First-principles data

Compound	Space group	System	Theory	Remark	Result
AgCoZr4 (101)	P4/mcc	8.3 Å thick	r2SCAN	-	average nearest-neighbor distance 2.602 Å; separation of the film's two opposite outermost atomic planes 6.926 Å; minimum nearest-neighbour distance 2.431 Å
MoRuGe	P-6m2	-	PBEsol	-	compression modulus 256 GPa
CaAl2S2Se2	Cccm	neutral Al vacancy, 56-atom cell	optB88-vdW	-	net spin magnetic moment per cell 1 Bohr magnetons; highest spin magnetic moment among all atomic sites 0.545 Bohr magnetons
Hf4Co7Ge6	Im-3m	Ni substituting for Co (6-fold site), 1 in 14	optB88-vdW	-	DOS within ~0.4 eV of E_F 0.551 states/eV per atom
BaCu2P4	Fddd	-	r2SCAN	-	unit-cell edge length a 5.437 Å; length of lattice vector b 10.21 Å; unit cell dimension c 18.94 Å; D_calc 4.909 g/cc; average nearest-neighbor distance 2.366 Å; minimum nearest-neighbour distance 2.183 Å
γ′-Co4N	-	magnesium atom occupying a cobalt lattice site (Mg_{Co}) (12-fold site), with 12.5% magnesium	AM05	-	DOS within ~0.4 eV of E_F 0.941 states/eV per atom; spin polarisation near the Fermi level -50.56 %; net spin magnetic moment per cell 9.296 Bohr magnetons; highest spin magnetic moment among all atomic sites 1.865 Bohr magnetons
Bi2Eu3F4S4	I4/mmm	two-dimensional (2D) nanosheet, 1 monolayer	rVV10	-	cleavage energy E_cl 0.75 J/m^2
Al2Au2Y	I4/mmm	neutral yttrium-site vacancy (V_{Y}), 25 atoms/cell	r2SCAN	-	DOS within ~0.4 eV of E_F 0.463 states/eV per atom
Ba2BiO6Sc	Fm-3m	tin atom occupying a bismuth lattice site (Sn_{Bi}), substituted fraction x = 1/4	r2SCAN	-	unit-cell edge length a 8.368 Å; mean dopant–neighbour distance over the 6 closest atoms 2.079 Å; per-atom volume change ΔV/V_0 -0.545 %
Al2AsIn2Sb3	P3m1	-	MACE-MPA-0 (machine-learned potential)	-	Hill shear modulus 21.48 GPa; polycrystalline Young's modulus (Hill) 55.92 GPa; elastic stiffness c11 74.49 GPa; elastic stiffness c12 35.68 GPa; elastic stiffness c13 26.44 GPa; elastic stiffness c33 97.64 GPa
GaInN2	Amm2	-	r2SCAN	-	unit-cell edge length a 3.340 Å; length of lattice vector b 13.47 Å; unit cell dimension c 9.484 Å
Cd5S8Se2Zn5	Cm	neutral zinc-site vacancy (V_{Zn}) (site 4 of 5), 40 atoms/cell	r2SCAN+D3(BJ)	doubtful: the moment doesn't fit the electron count, so bands are partly filled on this k-mesh	net spin magnetic moment per cell 1.218 Bohr magnetons; highest spin magnetic moment among all atomic sites 0.226 Bohr magnetons
Al3Au8La3	P-1	-	PBEsol	-	DOS within ~0.4 eV of E_F 0.512 states/eV per atom
MgO4SnZn	Imma	neutral zinc antisite on the magnesium site (Zn_{Mg}), relative to the pure elements, supercell of 28 atoms	PBEsol	-	energy of formation 2.56 eV
Cd2Cs2SnTe4 (010)	C2/m	7.0 Å thick	HSE06	-	surface energy per unit area 0.29 J/m^2
Cr8GaTa3	P3m1	-	r2SCAN+rVV10	-	DOS within ~0.4 eV of E_F 0.704 states/eV per atom